Computed values

Calculations on an O atom (bonded to 2 Ga and 1 Zn; 3.82 Å from the defect) at an O vacancy holding two H (charge +2; as one H on metal and a hydroxyl; the missing O was bonded to 2 Ga and 1 Zn; nearest metals Ga at 1.7 Å, Zn at 2.0 Å, Ga at 2.5 Å, Zn at 2.9 Å and Ga at 3.1 Å) in a-GaZnO (Ga:Zn = 2:1) with r²SCAN (remark: such values missed their lab check; a learned potential made the glass; includes a lasting rearrangement of the glass) yield a C_Q (e²qQ/h) of ¹⁷O of 3.41 MHz and an asymmetry ηQ of the quadrupole coupling tensor of 0.31. With HSE06-D3(BJ) on r²SCAN+rVV10 geometries, we obtain for a bilayer of MoSiGeN4 (N-Ge-N-Mo-N-Si-N from the bottom) on MoSi2N4 in AbBcBbA CbBaBbC stacking (sites lettered from the bottom, anions in capitals, strained to a common lattice) (remark: not checked against measurements) a potential step ΔV (upper minus lower vacuum) of 575.4 mV. Calculations on the reaction Rh(CH2CHCHCH2)(Cp)* → Rh(CH2CHCCH2)(Cp)* + H* on Rh(111) precovered with 1.9 (Cp) per nm² (supercell area of 1.57 nm²) with rev-vdW-DF2 (remark: this method missed its lab check on clean surfaces' barriers; DFT didn't follow the whole path; it binds differently on the clean surface) yield a ΔΔE_TS (covered − clean, each vs. gas phase) of 1.25 eV. Calculations on Al(i) diffusion in cubic HfC (space group Fm-3m) with RPBE on r²SCAN geometries (remark: not checked against measurements) yield a barrier to long-range 3D migration of 2.08 eV and a transition-state solution energy of Al, highest saddle, vs. elemental bulk Al of 8.26 eV. Calculations on substitutional Sc on the Al site neighboring substitutional B on the Al site in AlN (ground-state configuration in each charge state) with DD-r²SCAN (remark: its two charges lie on unlike sites or axes; not checked against measurements) yield a transition level ε(+/0) measured from the VBM of 1.41 eV, a pressure coefficient of the (+1/0) charge transition level with respect to the valence band edge of -37 meV/GPa and a pressure coefficient of EC − ε(+1/0) of 81 meV/GPa. Calculations on substitutional vanadium on the Zn site in rhombohedral ZnInGaO4 (space group R3m) (ordered model, q = +1, spin moment 2 μB) with HSE06 (remark: its small supercell probably lowers the symmetry) yield an on-site force constant of V along the softest direction of 16.6 eV/Å², an on-site force constant of V along the intermediate principal axis of 24.1 eV/Å² and an on-site force constant of V along the stiffest direction of 24.1 eV/Å². With PBEsol on r²SCAN geometries, we obtain for interstitially incorporated Ca in amorphous La2O3 (q = +2 e, averaged over the simulation cells) (remark: not checked against measurements; a learned potential made the glass; a lower path may be missing) an Em (10 Å, from lowest-energy site) of 4.05 eV. With r²SCAN molecular dynamics, we obtain for one impact of a neutral 50 eV Ar atom on HF-treated α-cristobalite SiO2(101), 4.9 single silanols and 2.5 added HF per nm² (0° off-normal, 0 K slab, initial line of flight 1.30 Å from O (z = 1.1 Å) and 0.26 Å from Si (z = 2.1 Å), depth z positive into the slab from the outermost host atom) (remark: one trajectory, not a mean) a PE gain (t = 302.3 fs) of 16.76 eV and a PE gain (t = 464.2 fs) of 12.88 eV. Calculations on gaseous Ni(CO)2(NCMe)⁻ (doublet, anion of: (acetonitrile)dicarbonylnickel) with ωB97X-D3(BJ) yield a shortest distance from the central nickel atom to a ligand carbon atom of 1.759 Å, a longest Ni(center)–C(ligand) distance of 1.781 Å, a smallest angle subtended at nickel by its carbon and nitrogen neighbours of 110 deg and a maximum bond angle θ(C-Ni-N) of 134 deg. With binary-encounter-Bethe (BEB) theory on G0W0 levels//ωB97X-D3(BJ), we obtain for gaseous Ru(allyl)2 (name: bis(allyl)ruthenium) (remark: not checked against measurements; a ground state's spin is unsure) a total EI cross section (8 eV) of 0.272 Å², a total EI cross section (10 eV) of 1.56 Å², a total EI cross section (12 eV) of 3.31 Å², a total EI cross section (15 eV) of 6.39 Å², a total EI cross section (20 eV) of 11.7 Å² and a total EI cross section (30 eV) of 18.9 Å². With DLPNO-CCSD(T)/CBS//B3LYP-D4 plus ωB97M-V/SMD solvation, we obtain for the Si-H bond of Si(OH)3-H broken by aqueous HF2⁻ in the presence of NH4⁺ (explicit solvation by 3 extra waters, 1 molar etchant in preassociated form, associative channel) (remark: this method missed its lab check; the change with temperature is unreliable) a lg(k/s⁻¹) per bond from Eyring theory at 80 °C and c(preassociated etchant) = 1 mol/L of 1.6. Calculations on P on Ga's site in zinc-blende GaAs (space group F-43m) (charge +2, Td symmetry, local vibrational mode: the only one, 3-fold degenerate) with PBEsol at r²SCAN's lattice yield a harmonic frequency calculated in the 64-atom host supercell with one k-point of 331 cm-1. With r²SCAN+rVV10, we obtain for a surface Co atom (bonded to 9 Co, and to 2 O of the adsorbate; 0.3 Å above the adsorbate-free surface's top heavy atom) beside the adsorbed product of the step O2 → O* + O* (O2 dissociates at its O-O bond) on uncovered (0001) face of cobalt (surface coverage 1.19 nm⁻²) (remark: the product may have lower forms) a smallest bonded Co–Co distance of 2.44 Å, a length of the longest cobalt–cobalt bond of 2.64 Å and a Co–O bond length to the adsorbate of 1.92 Å. With PBE0-D3(BJ)/SMD//B3LYP-D4, we obtain for Ge–O bond rupture on acid hydrolysis of Ge(OH)3-OH with H3O⁺ in aqueous medium (with 3 extra explicit water molecules and 1 M etchant, via an associative route other than the lowest route identified) (remark: this method missed its lab check; probably too high, as the hydronium must stay beside the bond) a Gibbs free energy barrier at 25 °C (largest rise from the reactants or any preceding minimum) of 48.5 kJ/mol. With ωB97M-V/C-PCM//B3LYP-D4, we obtain for Hf–O bond cleavage in Hf(OH)3-OHf(OH)3 (a cluster model of HfO2) by OH⁻ in aqueous solution (6 additional explicit water molecules, 1 M etchant, hydrolysis) (remark: this method missed its lab check; the metal has fewer neighbors than in many solids, so may react far more easily than its film; the metal may hold too few waters; ωB97M-V's barriers on metals are below measured ones; forms with a further bridge, which can be much lower, were left out) a Gibbs free energy barrier at 25 °C (largest rise from the reactants or any preceding minimum) of 42.0 kJ/mol and a base-10 logarithm of the per-bond Eyring rate in s⁻¹ at 25 °C and an etchant concentration of 1 mol L⁻¹ of 5.4. With r²SCAN ΔSCF on HSE06 geometries, we obtain for an O atom (bonded to 1 H at 0.97 Å, 2 Hf at 2.16 to 2.27 Å and 1 Zn at 2.19 Å; bonded to the added H; 1.0 Å into the amorphous HfO2 from the interface) at an O vacancy with added 2 H (charge +4; 0.7 Å into the amorphous HfO2 from the interface) in a stack of amorphous HfO2 on amorphous In3GaZn2O8 (remark: atoms' shifts narrowly missed their lab check; one small model of the interface; includes a wider rearrangement of the stack; the passivant doesn't stay bonded at the defect) a ΔEB(O 1s) relative to the same atom in the defect-free system of 2.90 eV. Calculations on octafluorocyclobutane adsorbed on fluorinated β-Ga2O3(010), with 2.9 terminal F and 8.7 bridging F per nm² (not dissociated, surface concentration 0.73E14 cm-2) with HSE06-D3//r²SCAN+rVV10 (remark: not checked against measurements; the surface is metastable, as it has a lower form) yield an E_ads (negative for stable adsorption) of -0.44 eV. With r²SCAN, we obtain for Cl(i) diffusion in orthorhombic ZrSi2 (space group Cmcm) (resting state: Cl_Si + kicked-out Si, values at the highest TS for 3D diffusion, Cl coordination: 2 Si + 3 Zr, off-lattice host Si) (remark: rough, from a coarse k-mesh) a relaxation volume of 30.4 Å³. Calculations on the third transition state in the aqueous cleavage of the Si-O bond of Si(OH)F2-OSiH3 (a cluster model of SiO2) by acid hydrolysis with H3O⁺ (2 further explicit waters, etchant at 1 mol/L, associative path; at this point: H transfer) with B3LYP-D4/C-PCM yield a length of the Si–O bond to the leaving group of 1.830 Å and an imag. freq. (abs. value) of 189 cm-1. With RPBE//rev-vdW-DF2, we obtain for PtF2_ads on platinum (111) (remark: the same calculation in rev-vdW-DF2 missed its lab check on binding energies) a ΔG_ads (harmonic approximation, 200 °C, 10 Pa) of -0.37 eV, a ΔG_ads (harmonic approximation, 300 °C, 10 Pa) of -0.11 eV and a ΔG_ads (harmonic approximation, 400 °C, 10 Pa) of 0.14 eV. With HSE06 on r²SCAN geometries, we obtain for an In atom (with a share of the trapped electrons; neighbours O at 2.18, 2.25, 2.26, 2.36 and 2.43 Å; nearest metal Zn at 2.84 Å; 1.83 Å from the defect) at an O vacancy (charge 0; the missing O was bonded to 1 In and 2 Zn; nearest metals Zn at 1.7 Å, Zn at 1.8 Å, In at 1.8 Å, In at 3.2 Å and Ga at 3.5 Å) in amorphous indium gallium zinc oxide with an atomic ratio of In:Ga:Zn = 3:1:2 (remark: such values missed their lab check, which had only other elements; a learned potential made the glass) a ¹¹⁵In quadrupolar coupling constant C_Q of -298 MHz and an asymmetry ηQ of the quadrupole coupling tensor of 0.08. With r²SCAN with HSE06 band edges, we obtain for interstitial Co in HfSiO4 (space group I41/amd) (in the growth that favours it most, with chemical potentials relative to the elements of 0 eV for Co) (remark: a lower state may be missing; not checked against measurements) an energy of defect formation with the Fermi level at the gap centre of 3.23 eV. With r²SCAN molecular dynamics, we obtain for one impact of a neutral 5 eV O atom on restructured variant of non-crystalline Si3N4 carrying both NH and F (normal incidence, b(H) = 1.77 Å and b(N) = 1.30 Å, with H 0.7 Å above the top and N at it, Ts = 0 K, depth counted from the highest atom of the host, positive below) (remark: the total energy wasn't well conserved; one trajectory, not a mean; a learned potential made the glass) a PE gain (t = 1.2 fs) of -0.06 eV, a PE gain (t = 9.2 fs) of -0.15 eV, a PE gain (t = 17.2 fs) of -0.03 eV, a PE gain (t = 25.3 fs) of 0.14 eV, a PE gain (t = 33.5 fs) of -0.37 eV and a PE gain (t = 41.9 fs) of 1.36 eV. Calculations on a C atom (bonded to 3 H, and to Al of the surface) of intact adsorbed GaMe3 on clean amorphous Al2O3 (surface coverage 0.90 nm⁻²) with r²SCAN on r²SCAN+rVV10 geometries (remark: one small patch, and a learned potential made the glass; partly dissociated, with a bond stretched by over 18%; at best metastable, as a reacted form is lower) yield a Q_Bader of C (ground state) of -0.75 e, a Bader charge on core-ionised C, counting the hole's positive charge of -1.35 e and an increase in the adsorbate's Bader electron population with the core hole (an overestimate of the charge transfer) of 0.14.